First-principles data

Sr4CaHg [P4/mmm, tetragonal] was studied in HSE06 hybrid DFT, where its frequency of the lowest Γ-point optical mode (negative values denote imaginary frequencies) equals 33.15 cm^-1.
CoPt7 [Fm-3m, cubic] was studied in HISS, where its electronic density of states near the Fermi level (within about 0.2 eV) equals 0.467 states/eV per atom, its spin polarization around the Fermi energy equals -49.79 % and its maximum spin magnetic moment on a single atom equals 2.548 μB.
V2Ir5Mn [Amm2, orthorhombic] was studied in BEEF-vdW, where its electronic density of states near the Fermi level (within about 0.2 eV) equals 0.678 states/eV per atom, its spin polarization around the Fermi energy equals -26.25 % and its maximum spin magnetic moment on a single atom equals 2.343 μB.
Sc3Ti3P2As3Sb [Cm, monoclinic] was studied in DFT (PBEsol), where its ΔEf equals -1.1 eV/atom.
Hg2Ge2PAs3 [P1] was studied in DFT-LDA (remark: doubtful: it includes the strain energy of another functional's geometry), where its ΔEf equals 0.0 eV/atom.
Within DFT (PBEsol), Cd6HgTe7 [R3m] is found to have an average volume per atom of 34 Å^3/atom.
Within DFT (PBEsol), MnPtCo3Ni3 [Amm2, orthorhombic] is found to have a ΔEf of 0.0 eV/atom.
C2Cl6Zn [P21/c, monoclinic] (external pressure of 2 GPa) was studied in HSE06+D3, where its ρ_calc equals 2.503 g/cc, its avg. NN distance rNN equals 1.784 Å and its Cl-site bond distance averaged over the first neighbor shell equals 1.764 Å.